Calculated properties

Formula & Symmetry & System & Theory & Result \\
\hline
Cs2Pu3Br8 & C2/m & - & r2SCAN+rVV10 & enthalpy of formation -1.85 eV atom⁻¹ \\
LaBiO3 & P21/m & - & r²SCAN & distance to the convex hull 79 meV atom⁻¹; cohesive energy Ec 5.41 eV atom⁻¹; mass density 7.67 g/cc; ΔEf with SOC -2.383 eV atom⁻¹ \\
rhombohedral Ca2Y2In3 & R-3m, No. 166 & - & r²SCAN & reflection dip wavelength λ_dip 460 nm; reflectance R(λ_dip) 47 % \\
LaAmZr2O7 & Imma & - & r²SCAN & Zr–O nearest-neighbor distance 2.10 angstrom; Am–O nearest-neighbor distance 2.29 angstrom; La–O nearest-neighbor distance 2.36 angstrom \\
monoclinic V8C3N2 & C2/m, No. 12 & - & r²SCAN & intensity reflection coefficient at 450 nm 54 %; intensity reflection coefficient at 550 nm 58 %; intensity reflection coefficient at 633 nm 57 %; intensity reflection coefficient at 650 nm 57 % \\
ludwigite Ni2MnO2(BO3) & - & - & r2SCAN+U & electron effective mass along c 1.2 mₑ; electron mass parallel to the a-axis 5.5 mₑ \\
monoclinic YSbS3 & P2_1/m, No. 11 & - & r2SCAN+rVV10 & effective mass of holes at 9° to the bc-plane normal 0.45 mₑ; hole effective mass along [010] 0.93 mₑ; hole eff. mass (9° from c) 1.3 mₑ \\
orthorhombic Mg5ZrIr6 & Cmmm, No. 65 & - & r²SCAN & D(EF) with spin-orbit interaction 0.41 per eV per atom; E_coh with spin-orbit coupling 4.86 eV atom⁻¹ \\
orthorhombic CsAgNiF5 & Imma, No. 74 & - & r2SCAN+U shifted to the HSE06 gap & static refractive index n(0) 1.74; high-frequency dielectric constant 3.03; real part of the complex refractive index at 589 nm 1.97; birefringence Δn at long wavelengths 0.201; Δn(589 nm) 0.335; photon energy at which the direct absorption coefficient reaches 1 μm⁻¹ 2.19 eV \\
NbPd3Se4 & P-43m & - & r2SCAN+rVV10 & avg. Bader charge (Pd) 0.01 e; avg. Bader charge (Nb) 1.52 e; avg. Bader charge (Se) -0.39 e \\
trigonal ordered NbSe1.5S0.5 & P3m1, No. 156 & - & r2SCAN+rVV10 & small-sphere absorption in water over the 400–700 nm range 7.3 μm²/μm³; small-sphere absorption in water over the 700–1350 nm range 3.3 μm²/μm³ \\
rhombohedral Cr2AlC & R3m, No. 160 & - & r²SCAN & ε2 at 0.5 eV excluding the intraband (Drude) term 31; ε2 at 0.75 eV excluding the intraband (Drude) term 23; ε2 at 1 eV excluding the intraband (Drude) term 22; ε2 at 1.25 eV excluding the intraband (Drude) term 23; ε2 at 1.5 eV excluding the intraband (Drude) term 25; ε2 at 2 eV excluding the intraband (Drude) term 19 \\
trigonal Sc4Zr2S9 & P-3c1, No. 165 & - & HSE06 & computed minimum vertical gap between the valence and conduction bands 0.76 eV; computed energy gap including spin-orbit interaction 0.20 eV; computed direct band gap with SOC 0.76 eV \\
Ni3AuN & Pm-3m & - & r²SCAN & D(EF) with spin-orbit interaction 0.88 per eV per atom \\
orthorhombic NbMoO4 & Cmmm, No. 65 & - & r2SCAN+U & me*[010] 0.45 mₑ; electron effective mass along c 0.77 mₑ; electron mass parallel to the a-axis 4.5 mₑ \\
orthorhombic BaMg3Ga2 & Immm, No. 71 & - & r²SCAN & elastic modulus c11 77.5 GPa; elastic modulus c12 21.5 GPa; elastic modulus c13 19.3 GPa; elastic modulus c22 78.7 GPa; elastic modulus c23 13.5 GPa; elastic modulus c33 87.7 GPa \\
cubic YAu2Bi & Fm-3m, No. 225 & - & r²SCAN & average Bader volume of Y 15.4 Å³; average Bader volume of Au 25.7 Å³; average Bader volume of Bi 24.8 Å³ \\
trigonal CsBiSnI6 & P312, No. 149 & - & r2SCAN+rVV10 shifted to the HSE06 gap & photon energy at which the direct absorption coefficient reaches 1 μm⁻¹ 2.88 eV; computed energy difference ΔE (absorption onset minus band gap) 0.13 eV; photon energy at which the direct absorption coefficient reaches 10 μm⁻¹ 3.68 eV; direct optical absorption coefficient α at λ = 589 nm 0.00 per μm; theoretical maximum power conversion efficiency of a 0.5 μm thick solar cell from direct absorption 6.0 % \\
rhombohedral Sn3Ge2Te6 & R-3m, No. 166 & - & r2SCAN+rVV10 & L* 84; CIELAB a* -3; CIE b* 3; chroma C* 4 \\
orthorhombic LaNiOs & Imma, No. 74 & - & r²SCAN & g(EF) 0.66 per eV per atom \\
orthorhombic Ca3SbAs & Pmmn, No. 59 & - & HSE06 & computed electronic band gap 1.24 eV \\
trigonal Zr3SBr7 & P3m1, No. 156 & - & r2SCAN+rVV10 & distance to the convex hull 26 meV atom⁻¹; cohesive energy Ec 4.47 eV atom⁻¹; mass density 4.68 g/cc \\
orthorhombic RaLa2H8 & Immm, No. 71 & - & HSE06 & computed minimum vertical gap between the valence and conduction bands 2.93 eV; computed energy gap including spin-orbit interaction 2.47 eV; computed direct band gap with SOC 2.93 eV \\
tetragonal ScZr2Pd & I4/mmm, No. 139 & - & r²SCAN & width of the hyperbolic region 0.00 eV; mean imaginary dielectric constant ε₂ due to interband transitions at wavelengths of 800 to 2500 nm 44 \\
monoclinic Ca2BiCrO6 & P2_1/m, No. 11 & - & r2SCAN+U & average Bader volume of Ca 11.5 Å³; average Bader volume of Cr 8.0 Å³; average Bader volume of Bi 12.1 Å³; average Bader volume of O 13.2 Å³ \\
VW2Mo & Fm-3m & - & r²SCAN & small-sphere absorption in water over the 400–700 nm range 11 μm²/μm³; small-sphere absorption in water over the 700–1350 nm range 4.0 μm²/μm³ \\
orthorhombic Li2SiOS2 & Cmc2_1, No. 36 & - & HSE06 & computed electronic band gap 4.79 eV \\
tetragonal Fe3Co & P4/nmm, No. 129 & - & r²SCAN & Fe 3d orbital occupancy per atom 6.8; centroid of the occupied Fe 3d PDOS (EF = 0) -2.50 eV; Co 3d orbital occupancy per atom 7.7; centroid of the occupied Co 3d PDOS (EF = 0) -3.01 eV \\
orthorhombic Y6Rh5Ir & Cmmm, No. 65 & - & r²SCAN & D(EF) with spin-orbit interaction 0.38 per eV per atom; E_coh with spin-orbit coupling 5.64 eV atom⁻¹ \\
orthorhombic Ag3SbF8 & C222, No. 21 & - & r2SCAN+rVV10 & me* 0.71 mₑ \\
rhombohedral Au3InGa7 & R-3c, No. 167 & - & r²SCAN & avg. Bader charge (Au) -0.99 e; avg. Bader charge (In) 0.49 e; avg. Bader charge (Ga) 0.35 e \\
trigonal Sr3ZnRu2O9 & P-3m1, No. 164 & 99Ru Mössbauer parameters & r²SCAN & Ru Mössbauer isomer shift with respect to ruthenium metal 0.06 mm/s; Ru quadrupole coupling constant -0.03 mm/s; EFG Vzz (Ru) -0.44 ×10²¹ V/m²; EFG asymmetry parameter η at the Ru site 0.00 \\